r2SCAN+rVV10 run on m-ZrO2 (101) slab in vacuum (P21/c, 8 cation layers), with 2 H2O taken up on each face per 42 Å² cell (remark: not checked against measurements) finished: energy relative to the bulk monoclinic (P21/c) phase and free H2O at 0 K = 139.2 meV per cation